compound & space group & theory & remark & result \\
\hline
SrEr₂Se₄ & Pnma & r2SCAN+rVV10 & - & elastic constant (C11) 90.9 GPa; elastic constant (C12) 33.5 GPa; elastic constant (C13) 37.9 GPa; elastic constant (C22) 116 GPa; elastic constant (C23) 41.7 GPa; elastic constant (C33) 112 GPa \\
D022 MoNi₃ & I4/mmm & r2SCAN & - & elastic constant (C11) 343 GPa; elastic constant (C12) 227 GPa; elastic constant (C13) 202 GPa; elastic constant (C33) 353 GPa; elastic constant (C44) 146 GPa; elastic constant (C66) 116 GPa \\
Zn₄Te₃Se & P4̄3m & r2SCAN+rVV10 & - & elastic constant (C11) 77.4 GPa; elastic constant (C12) 44.3 GPa; elastic constant (C44) 35.3 GPa \\
Zr3TiFe8 & R3m & r2SCAN & - & elastic constant (C11) 258 GPa; elastic constant (C12) 81.9 GPa; elastic constant (C13) 74.2 GPa; elastic constant (C33) 267 GPa; elastic constant (C44) 79.4 GPa; elastic constant (C14) -11.5 GPa \\
Y₃Mg₃Ag₂Au & P6̄2m & r2SCAN & - & elastic constant (C11) 86.9 GPa; elastic constant (C12) 48.3 GPa; elastic constant (C13) 61.4 GPa; elastic constant (C33) 76.2 GPa; elastic constant (C44) 36.3 GPa \\
Sr3Pd2Zn4 & C2/m & r2SCAN & - & elastic constant (C46) 0.6 GPa \\
ScMgPt2Ga4 & Amm2 & r2SCAN & - & elastic constant (C44) 34.9 GPa; elastic constant (C55) 58.3 GPa; elastic constant (C66) 69.8 GPa \\
CaBiCr₂O₆ & Pmn2₁ & r2SCAN+U & - & elastic constant (C11) 295 GPa; elastic constant (C12) 132 GPa; elastic constant (C13) 142 GPa; elastic constant (C22) 295 GPa; elastic constant (C23) 136 GPa; elastic constant (C33) 291 GPa \\
FeTi₃(PO₄)₆ & R3 & r2SCAN+U & - & elastic constant (C11) 114 GPa; elastic constant (C12) 19.1 GPa; elastic constant (C13) 28.4 GPa; elastic constant (C33) 58.3 GPa; elastic constant (C44) 52.6 GPa; elastic constant (C14) -9.5 GPa \\
Ca₃Ga₃Al & C2/m & r2SCAN & - & elastic constant (C11) 78.6 GPa; elastic constant (C12) 39.2 GPa; elastic constant (C13) 26.7 GPa; elastic constant (C22) 72.0 GPa; elastic constant (C23) 25.0 GPa; elastic constant (C33) 91.3 GPa \\
LaBiCu₂O₂Te₂ & P4mm & r2SCAN & elastically unstable & elastic constant (C11) 137 GPa; elastic constant (C12) 35.0 GPa; elastic constant (C13) 49.2 GPa; elastic constant (C33) 89.7 GPa; elastic constant (C44) -25.0 GPa; elastic constant (C66) 30.4 GPa \\
Pd₈Sb₂As & C2/m & r2SCAN & - & elastic constant (C46) 2.2 GPa \\
BaLa₅S₈ & I4̄ & r2SCAN & - & elastic constant (C16) 2.2 GPa \\
CaGe₃Se₄ & Pm & r2SCAN+rVV10 & - & elastic constant (C11) 59.1 GPa; elastic constant (C12) 40.4 GPa; elastic constant (C13) 4.9 GPa; elastic constant (C22) 100 GPa; elastic constant (C23) 9.8 GPa; elastic constant (C33) 110 GPa \\
CaMgZn₂O₄ & I4̄2m & r2SCAN & - & elastic constant (C11) 175 GPa; elastic constant (C12) 110 GPa; elastic constant (C13) 111 GPa; elastic constant (C33) 97.8 GPa; elastic constant (C44) 55.9 GPa; elastic constant (C66) 45.5 GPa \\
Cu2AlSeS2 & Cc & r2SCAN & - & elastic constant (C44) 17.4 GPa; elastic constant (C55) 25.6 GPa; elastic constant (C66) 31.6 GPa; elastic constant (C15) 10.7 GPa; elastic constant (C25) -11.0 GPa; elastic constant (C35) -1.3 GPa \\
TiTaSnC & P-6m2 & r2SCAN & - & elastic constant (C11) 240 GPa; elastic constant (C12) 130 GPa; elastic constant (C13) 119 GPa; elastic constant (C33) 289 GPa; elastic constant (C44) 100 GPa \\
SrZrPt₂Ga₂ & P3̄m1 & r2SCAN & - & elastic constant (C11) 181 GPa; elastic constant (C12) 101 GPa; elastic constant (C13) 50.7 GPa; elastic constant (C33) 105 GPa; elastic constant (C44) 25.4 GPa; elastic constant (C14) 2.7 GPa \\
Sr₅Si₂As & I4/mcm & r2SCAN & - & elastic constant (C11) 81.6 GPa; elastic constant (C12) 16.6 GPa; elastic constant (C13) 20.5 GPa; elastic constant (C33) 52.7 GPa; elastic constant (C44) 25.0 GPa; elastic constant (C66) 31.3 GPa \\
Ba4AlSbO8 & Cmmm & r2SCAN & - & elastic constant (C11) 206 GPa; elastic constant (C12) 71.4 GPa; elastic constant (C13) 29.6 GPa; elastic constant (C22) 183 GPa; elastic constant (C23) 69.7 GPa; elastic constant (C33) 205 GPa \\
FeSn(BO3)2 & P-1 & r2SCAN+U & - & elastic constant (C44) 54.3 GPa; elastic constant (C55) 46.6 GPa; elastic constant (C66) 86.5 GPa; elastic constant (C14) -24.0 GPa; elastic constant (C15) 6.4 GPa; elastic constant (C16) -4.2 GPa \\
Al₂TeS₂ & I4₁md & r2SCAN+rVV10 & - & elastic constant (C11) 71.9 GPa; elastic constant (C12) 10.9 GPa; elastic constant (C13) 17.8 GPa; elastic constant (C33) 60.4 GPa; elastic constant (C44) 26.0 GPa; elastic constant (C66) 17.5 GPa \\
HgBeSe₂ & P4̄m2 & r2SCAN & - & elastic constant (C11) 101 GPa; elastic constant (C12) 30.0 GPa; elastic constant (C13) 52.1 GPa; elastic constant (C33) 98.5 GPa; elastic constant (C44) 32.5 GPa; elastic constant (C66) 17.3 GPa \\
SrMg₃(CO₃)₄ & R32 & r2SCAN & - & elastic constant (C11) 212 GPa; elastic constant (C12) 101 GPa; elastic constant (C13) 61.8 GPa; elastic constant (C33) 124 GPa; elastic constant (C44) 38.1 GPa; elastic constant (C14) 21.4 GPa \\
Y2Rh2Cu & Immm & r2SCAN & - & elastic constant (C44) 20.4 GPa; elastic constant (C55) 31.1 GPa; elastic constant (C66) 44.9 GPa \\
SrMg11Au & C2/m & r2SCAN & - & elastic constant (C11) 80.2 GPa; elastic constant (C12) 20.7 GPa; elastic constant (C13) 20.5 GPa; elastic constant (C22) 73.1 GPa; elastic constant (C23) 31.6 GPa; elastic constant (C33) 67.9 GPa \\
TiMoSn₄ & I4/mcm & r2SCAN & - & elastic constant (C11) 187 GPa; elastic constant (C12) 54.0 GPa; elastic constant (C13) 62.6 GPa; elastic constant (C33) 219 GPa; elastic constant (C44) 56.0 GPa; elastic constant (C66) 74.5 GPa \\
Sc2Ni2Zn3 & C2/m & r2SCAN & - & elastic constant (C46) 2.2 GPa \\
CaFeV(P₂O₇)₂ & P1 & r2SCAN+U & - & elastic constant (C24) 7.3 GPa; elastic constant (C25) -10.3 GPa; elastic constant (C26) 9.8 GPa; elastic constant (C34) 2.5 GPa; elastic constant (C35) 16.0 GPa; elastic constant (C36) 12.6 GPa \\
CrAu₂ & C2/m & r2SCAN & - & elastic constant (C44) 70.3 GPa; elastic constant (C55) 39.6 GPa; elastic constant (C66) 72.5 GPa; elastic constant (C15) 0.2 GPa; elastic constant (C25) -7.0 GPa; elastic constant (C35) 14.6 GPa \\
C₁₄H₁₈CuN₄O₁₄ & P1̄ & r2SCAN+rVV10 & - & elastic constant (C44) 14.7 GPa; elastic constant (C55) 7.2 GPa; elastic constant (C66) 5.5 GPa; elastic constant (C14) 0.4 GPa; elastic constant (C15) 0.5 GPa; elastic constant (C16) 3.5 GPa \\
SrMgMn(PO₄)₂ & P1̄ & r2SCAN+U & - & elastic constant (C45) -4.3 GPa; elastic constant (C46) 1.3 GPa; elastic constant (C56) 3.8 GPa \\